Calculated properties

Calculations on CFO* → CF* + O* on Ru(0001) with rev-vdW-DF2 (remark: this method missed its lab check) yield a forward activation barrier from the adsorbed reactant of 1.15 eV. With optB88-vdW//rev-vdW-DF2, we obtain for the reaction P2* → 2 P* on Al-terminated Al3Ta(110) (remark: the same calculation in rev-vdW-DF2 missed its lab check; the barrier may be too low, as DFT didn't follow the whole path) a forward activation barrier from the adsorbed reactant of 1.21 eV. With r²SCAN+rVV10//rev-vdW-DF2, we obtain for the reaction Mo((CH3)3CN)2(N(CH3)2)2* → Mo((CH3)3CN)2(CH3NCH2)(N(CH3)2)* + H* on Mo(110) precovered with 4.6 H per nm² (1.75 nm² cell) (remark: the same calculation in rev-vdW-DF2 missed its lab check on clean surfaces' barriers) a forward activation barrier from the adsorbed reactant of 0.41 eV, an E_TS relative to the gas-phase reactant of -4.82 eV and a coverage-induced shift of the transition-state energy from its clean-surface value, both relative to the gas phase of 0.01 eV. With rev-vdW-DF2, we obtain for splitting of AlH(N(CH3)3)* into AlH* and N(CH3)3* on the Al/Ni termination of NiAl(110) (remark: this method missed its lab check) a forward activation barrier from the adsorbed reactant of 0.64 eV. With r²SCAN+rVV10//rev-vdW-DF2, we obtain for the reaction cyclo[C(CH3)CH2CH2CHCH]* → MeCpH* + H* on Si-terminated PtSi(011) (axes b < a < c) (MeCpH: 1-methylcyclopentadiene) (remark: the same calculation in rev-vdW-DF2 missed its lab check) a forward activation barrier from the adsorbed reactant of 1.08 eV. With RPBE//rev-vdW-DF2, we obtain for the reaction Hf(NH2)Cl* → HfCl* + NH2* on Hf/N-terminated HfN(100) (remark: the program warned about an electronic state) a forward activation barrier from the adsorbed reactant of 1.56 eV. Calculations on the decomposition of the PF adsorbate to F and P adatoms on rhodium (211) with rev-vdW-DF2 (remark: this method missed its lab check) yield a forward activation barrier from the adsorbed reactant of 0.91 eV. With r²SCAN+rVV10//rev-vdW-DF2, we obtain for the reaction Ta((CH3)3CNH)N* → Ta((CH3)3CN)N* + H* on N-terminated ε-TaN(10-11) (remark: the same calculation in rev-vdW-DF2 missed its lab check; the barrier may be too low, as DFT didn't follow the whole path) a forward activation barrier from the adsorbed reactant of 1.03 eV. Calculations on AlHCl2* → AlCl2* + H* on Cu(111) with RPBE//rev-vdW-DF2 yield a forward activation barrier from the adsorbed reactant of 0.01 eV and an E_TS relative to the gas-phase reactant of -0.61 eV. Calculations on the reaction CH3N* → CH3* + N* on Ni(111) with RPBE//rev-vdW-DF2 yield a forward activation barrier from the adsorbed reactant of 1.72 eV. With optB88-vdW//rev-vdW-DF2, we obtain for the dissociation step CHCHC(ad) → C2H2(ad) + C(ad) on β-Mo2N(001) with mixed Mo/N termination (remark: the same calculation in rev-vdW-DF2 missed its lab check; the surface itself rearranges) a forward activation barrier from the adsorbed reactant of 0.75 eV. With rev-vdW-DF2, we obtain for the reaction CHC* → CH* + C* on Si-terminated hexagonal MoSi2(10-11) (remark: this method missed its lab check) a forward activation barrier from the adsorbed reactant of 1.97 eV. Calculations on the reaction CHNC(CH3)NC* → CH3CNCH* + CN* on Ir(111) with RPBE//rev-vdW-DF2 yield a forward activation barrier from the adsorbed reactant of 1.83 eV. Calculations on breakdown of CHCHCHC already adsorbed on Al/Sc-terminated Al3Sc(111) into CHCHC* and CH* with rev-vdW-DF2 (remark: this method missed its lab check; a much lower path may exist) yield a forward activation barrier from the adsorbed reactant of 1.42 eV. With rev-vdW-DF2, we obtain for the reaction Cu(dmap)2* → Cu(CH3N(CH3)CH2CH(CH2)O)(dmap)* + H* on Al-terminated θ-CuAl2(001) precovered with 1.6 dmap per nm² (1.83 nm² cell, dmap: 1-dimethylamino-2-propoxide) (remark: this method missed its lab check on clean surfaces' barriers; the layer rearranges into a higher form than its reference, and a lower one may exist; the surface itself rearranges; a lower path, on which other bonds change too, may exist) a forward activation barrier from the adsorbed reactant of 2.34 eV. Calculations on Al(C2H5)F2* dissociation to Al(C2H5)F* + F* on the RhAl(110) surface exposing both Al and Rh with r²SCAN+rVV10//rev-vdW-DF2 (remark: the same calculation in rev-vdW-DF2 missed its lab check) yield a forward activation barrier from the adsorbed reactant of 0.71 eV and an E_TS relative to the gas-phase reactant of -1.49 eV. With r²SCAN+rVV10//rev-vdW-DF2, we obtain for CH3CH* → CH2CH* + H* on Pt(111) (remark: the same calculation in rev-vdW-DF2 missed its lab check) a forward activation barrier from the adsorbed reactant of 0.50 eV. With RPBE//rev-vdW-DF2, we obtain for loss of the CH3C(CH2)(CH3)N ligand from W(CH3C(CH2)(CH3)N)* to the W(110) surface, leaving W* (remark: the saddle is mainly another motion than the bond's breaking) a forward activation barrier from the adsorbed reactant of 0.21 eV. With RPBE//rev-vdW-DF2, we obtain for RhCl3(ads) → RhCl2(ads) + Cl(ads) on Si-terminated RhSi(011) (MnP type, axes b < a < c) (remark: the barrier may be too low, as DFT didn't follow the whole path; it probably has a faster way to split) a forward activation barrier from the adsorbed reactant of 0.50 eV and an E_TS relative to the gas-phase reactant of -2.88 eV. With rev-vdW-DF2, we obtain for the reaction CpH* → (Cp)* + H* on Ni-terminated δ-Ni2Si(100) (axes b < a < c) (remark: this method missed its lab check) a forward activation barrier from the adsorbed reactant of 1.05 eV and an E_TS relative to the gas-phase reactant of -1.10 eV. Calculations on the reaction cyclo[C(CH2CH3)(SiH3)CHCHCHCH]* → cyclo[C(CH2CH3)(SiH2)CHCHCHCH]* + H* on Ni/Si-terminated NiSi(010) (axes b < a < c) with RPBE//rev-vdW-DF2 yield a forward activation barrier from the adsorbed reactant of 0.08 eV and an E_TS relative to the gas-phase reactant of -0.83 eV. Calculations on the reaction Mo((CH3)3CN)* → Mo(CH3C(CH2)(CH3)N)* + H* on Si-terminated Mo3Si(110) with RPBE//rev-vdW-DF2 (remark: the barrier may be too low, as DFT didn't follow the whole path) yield a forward activation barrier from the adsorbed reactant of 0.85 eV. With optB88-vdW//rev-vdW-DF2, we obtain for MoOCl2* → MoOCl* + Cl* on the Si-terminated Mo5Si3(110) surface (remark: the same calculation in rev-vdW-DF2 missed its lab check; the barrier may be too low, as DFT didn't follow the whole path; the saddle is mainly another motion than the bond's breaking) a forward activation barrier from the adsorbed reactant of 0.78 eV. With rev-vdW-DF2, we obtain for SiH2CH2CHCH2* → SiHCH2CHCH2* + H* on the Si-terminated CoSi2(111) surface (remark: this method missed its lab check) a forward activation barrier from the adsorbed reactant of 0.29 eV.